First-principles data

indium(II) selenide, sheet, 180°-twisted bilayer, Se-on-In stacking by PBE+D4 -> ionisation energy 5.7 eV